First-principles data

With HSE, we obtain for Ga incorporated on the Sn sublattice next to Ga incorporated on the Sn sublattice in rutile SnO$_{2}$ [P4$_{2}$/mnm] (charge -1, spin 1/2, about Cs symmetry, nucleus: Sn with 6 O at 2.05 to 2.09 Å, 3.76 Å from the atom with the most spin) (remark: the isotropic part lacks core polarization) a tin-119 hyperfine tensor eigenvalue with the smallest absolute value of 9.27 MHz, a principal ¹¹⁹Sn hyperfine coupling constant of intermediate magnitude of 10.4 MHz and an A(¹¹⁹Sn) principal value (largest in magnitude) of 10.7 MHz.